At the PET-MAD corrected by r2SCAN, by classical dynamics level, Pb4La2O7 [#12] (element: O, temperature: 1200, vacancies: 2) (remark: from a line fitted to a curved Arrhenius plot) shows an O diffusion activation energy Ea (2% of O sites vacant, MD with a DFT-corrected MLIP) of 0.85 eV.